First-principles data

crystal & case & functional & remark & ¹⁷O quadrupolar coupling constant C_Q [MHz] \\
\hline
reduced-density amorphous InGaZnO4 (ρ = 5.53 g cm⁻³) & O atom (bonded to 2 In and 1 Zn at 1.90 to 2.16 Å), melt-quench model no. 4, without defects & r2SCAN with semicore states & such values missed their lab check; a learned potential made the glass & 4.87 \\